Simulation summary

Sb2Te2O7 (C2/m, No. 12) by HSE06 -> average nearest-neighbor distance at the 6-coordinate Sb site 2.373 Å
WMo2C3 (Cm, No. 8) by PBEsol -> enthalpy of formation -0.23 eV atom⁻¹
RbSrIrH6 (F-43m, No. 216), using the CsSrIrH6 cell parameters by r2SCAN -> average nearest-neighbor distance 1.956 Å, average nearest-neighbor distance at the 12-coordinate Rb site 2.917 Å
Cd3Pt4Al (I4/mmm) by HSE06 (remark: without LO-TO splitting) -> maximum zone-center phonon frequency (no LO-TO splitting) 247 1/cm
NiAlPSe (R3m, No. 160) by r2SCAN -> crystallographic density Dx 4.166 g/cc, average nearest-neighbor distance 2.272 Å, lattice parameter a 3.853 Å, unit cell dimension c 18.20 Å, average nearest-neighbor distance at the 4-coordinate Ni site 2.289 Å
Ag2Sc4BiAsSe4 (C222, No. 21) by r2SCAN -> computed bandgap energy 1.56 eV
SrCuO2 (Cmcm), +2.4% shear strain between [010] and [001] by r2SCAN -> average DOS within approximately ±0.2 eV of the Fermi level 0.168 states/eV per atom, strain-induced change in total energy 2.012 meV per atom, shear stress τ 1.883 GPa
K2PdS2 (Cmc21, No. 36) by PBEsol -> electron band mass 0.74 m_0
NbWV4 (F-43m, No. 216) by PBEsol -> cell volume per atom 14.3 Å³ per atom
ScFeGa5 (P4/mmm, No. 123) by r2SCAN -> cell volume per atom 15.9 Å³ per atom
SrCuH4 (I4/mcm) by HSE06 -> cell volume per atom 12.3 Å³ per atom
Sn6S5Te (C2/m, No. 12), using the Pb6S5Te cell parameters by HSE06 -> computed bandgap energy 0.17 eV